First-principles data

At the r2SCAN meta-GGA level, Si replacing C near the interface between nitrided SiO2 and the 4H-SiC(11-20) substrate (on the 4H-SiC side, 2.1 Å from interface 2, site with 4 Si nearest neighbors) (remark: one site in one model; one charge is only metastable; the same calculation in HSE06 missed its lab check) shows a transition level above valence band of 4H-SiC (+2/+1) of -0.52 eV.